## F at the coherent interface of W(001) with TiN(001), solute occupying the most compressed W site, one per 0.80 nm², surface cells matched 1:1, rotated by 0°, TiN strained 5.9% and 5.9%
r²SCAN results
remark: not checked against measurements; an idealized interface, with no sites tried inside the TiN; a lower, rearranged form isn't counted
impurity segregation energy with respect to the substitutional position in bulk W (negative = attractive): -0.62 eV

## amorphous In-Ga-O with In:Ga = 1:5, Ga atom (neighbours O at 1.82, 1.88, 1.90, 1.91 and 2.34 Å; nearest metal Ga at 2.77 Å; 4.6 Å from the defect) at an O vacancy (charge +1; the missing O was bonded to 3 Ga; nearest metals Ga at 1.8 Å, Ga at 1.8 Å, Ga at 2.1 Å, Ga at 3.6 Å and Ga at 3.7 Å)
HSE06 on r2SCAN geometries results
remark: not checked against measurements; a learned potential made the glass; this method's Ga and In couplings were 30 to 70% too small in two measured radicals; the isotropic part lacks core polarization; this form is never the stable one in HSE06
⁶⁹Ga isotropic HFC constant: 102 MHz
⁶⁹Ga hyperfine tensor principal component with the smallest absolute value: 99.0 MHz
⁶⁹Ga hyperfine principal value (intermediate in magnitude): 100 MHz
gallium-69 principal hyperfine parameter A of largest magnitude: 107 MHz